DFT results

Compound  Space group  System  Theory  Remark  Result
B at the Σ13 (510) symmetric tilt boundary with a [001] tilt axis in bcc molybdenum  -  1.32 solute atoms/nm²  PBEsol  the same calculation in r2SCAN missed its lab check  solute segregation energy from its most stable site in bulk Mo to the most favourable segregation site (negative for exothermic segregation) -3.95 eV
Al(acac)Cl* → AlCl* + acac* on the Al/Ni-terminated NiAl(110) surface  -  acac: acetylacetonate  optB88-vdW//rev-vdW-DF2  the same calculation in rev-vdW-DF2 missed its lab check  Ea from the adsorbed reactant 1.64 eV
clean Ta(110)  -  ordered monolayer of the phosphonic acid C8H19O3P (R-PO(OH)2 → RPO3H* + ½ H2, R = octyl), Γ = 5.21 molecules nm⁻², 2/cell  r²SCAN+rVV10 on rev-vdW-DF2 geometries  not checked against measurements  reaction energy per molecule relative to the uncoated surface and gas-phase molecules (negative = favorable) -3.70 eV; work function of the bare surface 5.00 eV
non-polar orthorhombic (Pbcn) HfO2  -  stress-free  HSE06 on r²SCAN+rVV10 geometries  not checked against measurements  energy relative to the polar o-phase (Pca2_1) -4.1 meV per formula unit
bare Ru(0001) versus amorphous Si3N4 with 4.3 NH2 and 4.3 NH per nm²  -  initial uptake of bis(ethylcyclopentadienyl)ruthenium after the inhibitor 3-hexyne (100 Pa; a full layer wherever it stays), precursor at 10 Pa  transition-state theory on optB88-vdW//r²SCAN+rVV10 (no better than guessing on published processes)  r2SCAN+rVV10 missed its lab check on sticking probabilities; first steps on ideal surfaces, not a film's selectivity; one patch of a glass that a learned potential made; the slab has a lower form; this approach missed its lab check on selectivity; uptake on Ru(0001) is rough; uptake on Si3N4 is rough  log10[uptake rate on Ru(0001) / uptake rate on Si₃N₄] at 150 °C 3.1; log10[uptake rate on Ru(0001) / uptake rate on Si₃N₄] at 250 °C 2.5; log10[uptake rate on Ru(0001) / uptake rate on Si₃N₄] at 350 °C 2.1
diamond cubic silicon  Fd3̄m  Zn–In defect pair (Zn_Si–In_Si), charge 0, spin 1/2, about Cs symmetry, nucleus: Si with 3 Si at 2.32 to 2.36 Å and 1 In at 2.54 Å, 4.56 Å from the atom with the most spin, mean of 2 alike  PBEsol on HSE06 geometries  the cell is far too small for this state; the isotropic part lacks core polarization  ²⁹Si Fermi contact term -5.91 MHz; b(²⁹Si) (A∥ = a + 2b) -5.09 MHz
propene adsorbed on hydroxylated α-Al2O3(0001), with 15.3 bridging OH per nm²  -  0.73 intact molecules per nm²  r²SCAN+rVV10  not checked against measurements  adsorbate binding energy Eb (more negative = stronger binding) -0.40 eV
gaseous GaMe2(NCO)  -  name: (isocyanato)dimethylgallium  binary-encounter-Bethe (BEB) theory on Hartree-Fock orbitals with an ωB97M-V threshold  not checked against measurements  total EI cross section (70 eV) 12.4 Å²; total EI cross section (100 eV) 12.4 Å²; total EI cross section (200 eV) 10.3 Å²; total EI cross section (500 eV) 6.37 Å²; total EI cross section (1000 eV) 3.99 Å²
a-Al₂O₃/a-In₃GaZn₂O₈ stack  -  Zn atom (bonded to 4 O at 1.92 to 2.02 Å; 2.5 Å from the defect's centre; 0.4 Å into the amorphous In3GaZn2O8 from the interface) at an O vacancy with added NH (charge +3; spin moment 1 μB; 1.0 Å into the amorphous In3GaZn2O8 from the interface) in a stack  HSE06 ΔSCF  atoms' shifts narrowly missed their lab check; one small model of the interface; the mean of any spin-split line; includes a wider rearrangement of the stack; atoms move off their sites  ΔBE(Zn 2p) vs. the interior mean of defect-free amorphous In₃GaZn₂O₈ 1.35 eV
H-terminated Si(001)-(2×1)  -  reaction GaCl3(g) + H* → GaCl2* + HCl(g) (exchange with a surface group; the two bonds swap partners) at a surface Ge atom next to Ge, 2.36 nm² surface cell  ωB97M-V//r²SCAN+rVV10  not checked against measurements  reactant adsorption energy (negative if bound) -0.69 eV; energy of the separated products relative to the separated reactants 0.01 eV; reaction energy to the adsorbed product state, referenced to the separated reactants, before desorption -0.34 eV; energy of desorption of the gaseous product 0.36 eV
ε-nickel nitride  -  structure optimized with r2SCAN  HSE06  -  Sharvin conductance per unit area through the (0001) plane 0.687 ×10¹⁵ S/m²; Sharvin conductance per unit area through the (101̄0) plane 0.429 ×10¹⁵ S/m²; Sharvin conductance per unit area through the (112̄0) plane 0.427 ×10¹⁵ S/m²; Sharvin conductance per unit area through the (101̄1) plane 0.552 ×10¹⁵ S/m²
surface-bound SiHF₂ on (101̄1)-oriented hexagonal MoSi₂ with silicon termination  -  -  r²SCAN+rVV10//rev-vdW-DF2  the same calculation in rev-vdW-DF2 missed its lab check; the surface itself rearranges; a pose with a barely broken bond is lower; some starts fell apart, so it may be short-lived  formation energy taking HF(g), SiH₄(g) and H₂(g) as reference states -3.31 eV
missing Cu atom in the fcc Cu(311) surface  -  larger simulation cell, 165 sites, ideal bulk termination  PBEsol  not checked against measurements  E_form vs. bulk 0.32 eV
amorphous InGaZnO4 of low density (4.75 g/cm³)  -  Zn atom (bonded to 4 O; 2.85 Å from the defect) at an O vacancy (charge 0; the missing O was bonded to 1 In, 1 Ga and 1 Zn; nearest metals In at 1.5 Å, Zn at 1.7 Å, Ga at 2.7 Å, Zn at 2.9 Å and Zn at 3.5 Å)  r2SCAN  such values missed their lab check; a learned potential made the glass; includes a lasting rearrangement of the glass  ⁶⁷Zn quadrupolar coupling constant C_Q 22.5 MHz; asymmetry parameter of the nuclear quadrupole interaction 0.72
reactant complex of the gas-phase reaction HfCpCl3 + Si(OH)(OSiH3)3 → HfCp(OH)Cl2 + SiCl(OSiH3)3  -  singlet; second reactant: a molecular model of a lone silanol; surface modeled: silica  r²SCAN-D4//ωB97X-D3(BJ)  not checked against measurements  298 K enthalpy referenced to the isolated reactants -54.2 kJ mol⁻¹
hydrogenated amorphous silicon carbide (SiC:H) with 42% H (modelled as Si40C44H60)  -  reaction Si-CH3 + HCl → Si-Cl + CH4 of one molecule with one Si-CH3 bond, at one 1.87 Å bond picked for a low transition state, with the attacked Si bonded to 1 H and 3 C, and the leaving C to 3 H and 1 Si at angles of 107°, 112° and 114° to the bond  PBE0-D3(BJ) on r²SCAN+rVV10 geometries  the glass is a bond-switching model  computed gamma-point energy gap of the simulation cell before exposure to the molecule 4.32 eV; computed reactant-state energy gap of the cell at the Gamma point (molecule alongside) 4.33 eV; computed Eg (Γ point, TS) 3.53 eV; computed HOMO–LUMO gap of the product cell at Γ 4.30 eV
F⁻ production by DEA to gas-phase ZrF₄(NH₃) with ZrF₃(NH₃) as the neutral fragment  -  -  r²SCAN-D4//ωB97X-D3(BJ)  not checked against measurements  Eth (thermochemical, 0 K) 3.46 eV
bare AlN(10-10)  -  surface Al atom (bonded to 3 N, and to C of the adsorbate; 0.1 Å below the adsorbate-free surface's top heavy atom) beside intact adsorbed MgCp2, coverage 1.08 per nm²  HSE06 ΔSCF on r²SCAN+rVV10 geometries  its lab check passed, but had no case like this; partly dissociated, with a bond stretched by over 18%  Al 2p3/2 core-level shift with respect to the substrate line 0.87 eV
gas-phase reaction Hf(MeCp)2(CH3)2 + Si(O)(OSiH3)2 → Hf(OSi(CH3)(OSiH3)2)(MeCp)2(CH3)  -  second reactant: a molecular model of a silanone, which is an Si=O; surface modeled: silica  ωB97M-V//ωB97X-D3(BJ)  not checked against measurements  ΔH of reaction at 298 K -401.2 kJ mol⁻¹; Gibbs free energy of the products relative to the reactants at 100 °C and 1 bar -325.9 kJ mol⁻¹; Gibbs free energy of the products relative to the reactants at 200 °C and 1 bar -304.8 kJ mol⁻¹; Gibbs free energy of the products relative to the reactants at 300 °C and 1 bar -283.7 kJ mol⁻¹; Gibbs free energy of the products relative to the reactants at 400 °C and 1 bar -262.6 kJ mol⁻¹
gaseous Mg(Me-amd)2  -  Me-amd: N,N'-dimethylacetamidinato  PBE0-D3(BJ)  -  molecular dipole moment 0.01 D; highest occupied molecular orbital (HOMO) energy -5.37 eV; computed ΔE_HOMO-LUMO 5.10 eV; ZPE correction to the electronic energy 689.4 kJ mol⁻¹; standard molar entropy S°_m(298 K) 561 J/(mol K); strongest infrared absorption peak, harmonic wavenumber 1591 cm^-1
amorphous In-Ga-Zn oxide (In:Ga:Zn = 1:3:2)  -  Ga atom (bonded to 4 O; 3.26 Å from the defect) at interstitial H (charge +1; as a hydroxyl; nearest metals Ga at 2.5 Å, In at 2.6 Å, Zn at 2.7 Å, Ga at 2.9 Å and Ga at 3.3 Å)  HSE06 on r²SCAN geometries  such values missed their lab check; a learned potential made the glass  ⁷¹Ga quadrupolar coupling constant C_Q 15.7 MHz
a-In–Ga–Zn–O with cation ratio In:Ga:Zn = 1:4:1  -  Ga atom (bonded to 4 O; 3.69 Å from the defect) at interstitial H (charge -1; as H on metal; nearest metals Zn at 1.6 Å, Ga at 1.8 Å, Ga at 2.7 Å, Ga at 3.4 Å and Ga at 3.4 Å)  LAK on r²SCAN geometries  such values missed their lab check; a learned potential made the glass; usually not the lowest form at this charge  ⁷¹Ga quadrupolar coupling constant C_Q -12.4 MHz
gaseous GeCl3(dmp)⁺  -  doublet, cation of: trichloro(3-dimethylaminopropyl)germane  ωB97X-D3(BJ)  -  Hirshfeld charge q(Ge) 0.42 e; minimum Hirshfeld atomic charge q(Cl) -0.12 e; most positive chlorine Hirshfeld atomic charge -0.08 e; Hirshfeld charge on the 3-dimethylaminopropyl ligand 0.89 e; Hirshfeld atomic spin population of germanium 0.00; minimum stockholder (Hirshfeld) spin population at an individual Cl atom 0.00
N on O's site in amorphous Ga-Zn oxide (Ga:Zn = 1:5)  -  at an O site originally bonded to Ga at 1.81 Å, Zn at 1.86 Å, Zn at 1.92 Å  DD-PBE0  a learned potential made the glass; not checked against measurements, and a related check on crystals missed; a single hole may be bound too weakly; one site in one model; includes a lasting rearrangement of the glass  (0/+1) defect level below the bottom of the conduction band 0.94 eV; (0/+1) defect level above the top of the valence band 2.67 eV
tantalum(V) nitride (Ta₃N₅)  Cmcm  B replacing N (B_N), 4c Wyckoff site, 4 Ta neighbors, mean distance 2.14 Å  r²SCAN with HSE06 band edges  a lower state may be missing; a further charge may be stable  max. stable charge state q 6 e
amorphous SiO₂ surface carrying 4.1 × 10¹⁴ OH/cm²  -  band of the bend of OH bonded to Si (mixed with the Si-O stretch of OH bonded to Si; motion of the slab's own bonds; the lower in wavenumber of 2 such; one mode per cell) at the reacting site before the step O-H* + SiH2I2 → O-SiH2I* + HI, cell area 1.5 nm²  r²SCAN+rVV10  one small patch, and a learned potential made the glass; less sure, as it couples to atoms that were held  relative contribution of the named vibration to the band 62 %
bare TiN(100)  -  reaction Ru(C6H6)(chd) → Ru(chd)* + C6H6* (Ru(C6H6)(chd) = (benzene)(1,3-cyclohexadiene)ruthenium) at a full inhibitor layer of bis(dimethylamino)dimethylsilane (bound by SiMe2(NMe2)2 → SiC4H12N* + C2H6N*; 1.1 per nm²), 1.78 nm² cell, gas at 10 Pa  transition-state theory on rev-vdW-DF2//r²SCAN+rVV10  not checked against measurements; a by-product's leaving isn't counted; an unconfirmed saddle; its electronic state is in doubt; the product can fall back, so it assumes a further step that takes 1 s; with estimated vibrations  log10(r_net / s⁻¹) per site at 150 °C, competing reactions neglected -16.2; log10(r_net / s⁻¹) per site at 250 °C, competing reactions neglected -13.3; log10(r_net / s⁻¹) per site at 350 °C, competing reactions neglected -12.2
polar orthorhombic (space group No. 29) HfO₂ co-substituted with Al (12.5% of cation sites) and Si (6.25% of cation sites) plus compensating O-site vacancies (3.12% of O sites)  -  zero pressure, one Hf₂₆Al₄Si₂O₆₂ SQS  HSE06  the polar phase is strongly distorted  average low-frequency dielectric constant at constant strain 23.7; κ along the long axis a (static, fixed strain) 18.5; εb at fixed strain (static) 24.5; static dielectric constant along the polar c axis at fixed strain 28.1
gas-phase reaction SiF4(PH3) → SiF4 + PH3  -  -  CCSD(T)//PBE0-D3(BJ)  not checked against measurements; a ligand is only loosely held  bond dissociation energy at 298 K (as an enthalpy) 2.1 kJ mol⁻¹
decomposition of adsorbed CCHCHCCCH₂CH₂CO to adsorbed CCH₂CH₂CO and adsorbed CCHCHC on the Ru(0001) surface  -  -  harmonic transition-state theory on r²SCAN+rVV10//rev-vdW-DF2  the same calculation in rev-vdW-DF2 missed its lab check on barriers  log10 k_fwd (s⁻¹) at 200 °C 7.1; log10 k_fwd (s⁻¹) at 300 °C 8.1; log10 k_fwd (s⁻¹) at 400 °C 8.8; 300 °C reverse rate constant per site at unit coverages, log10(k/s⁻¹) 1.3
wurtzite ZnO with Mg on 66.7% of the cation sites  -  stress-free, one quasi-random Mg32Zn16O48 cell, uniform polarization reversal through the layered hexagonal structure  LDA  not checked against measurements  barrier height for polarization switching 15.7 meV per formula unit; energy of the switched state relative to the initial state, with the dopant sites unchanged -0.3 meV per formula unit
CH₂N adsorbate on W(110)  -  -  rev-vdW-DF2  this method missed its lab check  formation energy taking CH₄(g), NH₃(g) and H₂(g) as reference states -0.29 eV